bare CoSi2(111), ending in a Si-Co-Si trilayer, C atom (bonded to 3 H and C; one of 2 alike) of intact adsorbed iPrOH, coverage 0.91 per nm² by r2SCAN ΔSCF on r2SCAN+rVV10 geometries (remark: not checked against measurements; the hole is probably overscreened in this small cell) -> core-level C 1s binding-energy shift (relative to C bonded to 3 H and C in gaseous iPrOH, after adding the adsorbate-free surface's work function) 0.21 eV, final-state (screening) part of the C 1s shift (relative to C bonded to 3 H and C in gaseous iPrOH, after adding the adsorbate-free surface's work function) -1.61 eV
(101)-oriented α-cristobalite SiO2 with a single-silanol surface concentration of 4.9 × 10¹⁴ cm⁻², C atom (in C5H13OSi; bonded to H, O and 2 C) of the adsorbed product of the step O-SiMe2(NMe2)* + iPrOH → O-SiMe2(OiPr)* + HNMe2 (earlier: SiMe2(NMe2)2 binds at O-H and loses NMe2 as HNMe2), coverage 0.61 per nm² by r2SCAN ΔSCF on r2SCAN+rVV10 geometries (remark: not checked against measurements; the product may have lower forms) -> core-level C 1s binding-energy shift (relative to C bonded to H, O and 2 C in gaseous iPrOH) 0.36 eV, initial-state part of the C 1s shift (relative to C bonded to H, O and 2 C in gaseous iPrOH) 1.24 eV, final-state (screening) part of the C 1s shift (relative to C bonded to H, O and 2 C in gaseous iPrOH) -0.88 eV
silicon (100) surface (2×1) whose dimers each carry one hydrogen atom and one OH group, with all the groups on the same side of the row, C atom (in C6H16HfN2; bonded to 2 H, N and C; one of 2 alike) of the adsorbed product of the step O-H* + O-Hf(NEtMe)3* → (O)2Hf(NEtMe)2* + HNEtMe (earlier: Hf(NEtMe)4 binds at O-H and loses NEtMe as HNEtMe), coverage 0.85 per nm² by HSE06 ΔSCF on r2SCAN+rVV10 geometries (remark: not checked against measurements; the product may have lower forms) -> C 1s binding energy shift relative to C bonded to 2 H, N and C in gas-phase Hf(NEtMe)4 -0.53 eV
(2×2)-O_hcp/Ru(0001) at θ_O = 0.25, C atom (in C6H5S; bonded to H and 2 C, and to O of the surface) of reacted PhSH (split into C6H5S (on O and Ru) and H (on Ru)), coverage 0.99 per nm² by RPBE ΔSCF on r2SCAN+rVV10 geometries (remark: not checked against measurements; other products may be lower) -> core-level C 1s binding-energy shift (relative to C bonded to H and 2 C in gaseous PhSH, 1.39 and 1.40 Å from its heavy neighbours, after adding the adsorbate-free surface's work function) 0.45 eV
4H-SiC (P63mc), Cl on C's site, 4H polytype, charge +3, on the C site with 4 Si at 1.89 Å, atom: C with 4 Si at 1.82 to 1.91 Å, 3.2 Å from the defect by r2SCAN ΔSCF (remark: such values missed their lab check) -> C 1s core-level shift relative to the same site in the perfect crystal 1.37 eV, ΔEB(C 1s) relative to the perfect-crystal C site average 1.35 eV, initial-state contribution to the C 1s core-level shift relative to the same site in the perfect crystal 1.39 eV, final-state contribution to the C 1s core-level shift relative to the same site in the perfect crystal -0.02 eV
surface-hydroxylated m-HfO2(-111) (2.3 OH_t and 2.3 OH_br per nm²), C atom (bonded to O and Ru; one of 3 alike) of intact adsorbed tricarbonyl(1,3-cyclohexadiene)ruthenium, coverage 0.76 per nm² by HSE06 ΔSCF on r2SCAN+rVV10 geometries (remark: not checked against measurements; less sure, as electrons probably drifted into a level that the hole pulls down) -> core-level C 1s binding-energy shift (relative to C bonded to O and Ru in gaseous Ru(chd)(CO)3) -0.18 eV
clean α-Al2O3(0001), C atom (in CH3; bonded to 3 H, and to Al of the surface) of reacted SiMe3F (split into C2H6FSi (on Al and O) and CH3 (on Al)), coverage 0.73 per nm² by PBEsol ΔSCF on r2SCAN+rVV10 geometries (remark: not checked against measurements; other products may be lower) -> core-level C 1s binding-energy shift (relative to C bonded to 3 H and Si in gaseous SiMe3F) -1.84 eV
bare Mo(110), C atom (bonded to 3 H and O) of intact adsorbed MeOH, coverage 0.89 per nm² by RPBE ΔSCF on r2SCAN+rVV10 geometries (remark: not checked against measurements; at best metastable, as a reacted form is lower) -> core-level C 1s binding-energy shift (relative to C bonded to 3 H and O in gaseous MeOH, after adding the adsorbate-free surface's work function) -1.44 eV
bare Si0.5Ge0.5(100) in the p(2×2) buckled-dimer reconstruction, C atom (bonded to 2 O and C) of intact adsorbed acetic acid, coverage 0.82 per nm² by HSE06 ΔSCF on r2SCAN+rVV10 geometries (remark: not checked against measurements; one random arrangement of the alloy; less sure, as electrons probably drifted into a level that the hole pulls down) -> C 1s binding energy minus that of C bonded to 2 O and C in gaseous AcOH -1.59 eV
polar-face SiO2/4H-SiC interface model 4, C atom (bonded to 1 C at 1.60 Å and 3 Si at 1.88 to 1.92 Å; 1.2 Å from the defect's centre; 1.3 Å into the 4H-SiC from the interface at the Si face (0001) of 4H-SiC) at a regular C-C bond with added H (charge -1; 0.5 Å into the 4H-SiC from the interface at the Si face (0001) of 4H-SiC) in a stack by HSE06 ΔSCF (remark: atoms' shifts narrowly missed their lab check; one small model of the interface; the named bond stays whole, and another breaks) -> XPS binding-energy shift of C 1s from the same atom's defect-free value -0.69 eV
bare RuAl (110) substrate, C atom (bonded to 3 H and In) of intact adsorbed InMe3, coverage 1.00 per nm² by RPBE ΔSCF on r2SCAN+rVV10 geometries (remark: not checked against measurements; at best metastable, as a reacted form is lower) -> C 1s core-level shift (CLS) referenced to C with 3 H and one In as bonded neighbors in the free TMIn molecule, corrected by adding the work function of the adsorbate-free surface -1.56 eV
β-Si3N4(0001) with 6.0 NH2 and 6.0 NH per nm², C atom (in C9H21O3Ti; bonded to 3 H and C; one of 6 alike) of the adsorbed product of the step N-H* + Ti(OiPr)4 → N-Ti(OiPr)3* + iPrOH, coverage 0.67 per nm² by PBEsol ΔSCF on r2SCAN+rVV10 geometries (remark: not checked against measurements; the product may have lower forms) -> core-level C 1s binding-energy shift (relative to C bonded to 3 H and C in gaseous Ti(OiPr)4) -1.07 eV